First-principles data

BEEF-vdW run on Ni1 S6 Ti3 (space group R-3), biaxial ε∥ = +1.6%, (0001) plane finished: density of electronic states g(E) within roughly 0.2 eV on either side of the Fermi level = 0.404 states/eV per atom, ΔE vs. the undeformed cell = 4.125 meV/atom, average in-plane stress (σxx + σyy)/2 (tensile > 0) = 2.531 GPa
PBEsol+D3(BJ) run on Al2 Ga3 N2 Sb3 (space group Cm) finished: density of electronic states g(E) within roughly 0.2 eV on either side of the Fermi level = 0.135 states/eV per atom